Simulation summary

At the r²SCAN level, monoclinic K2CaSnO4 (#10) shows a calculated bandgap of 2.65 eV.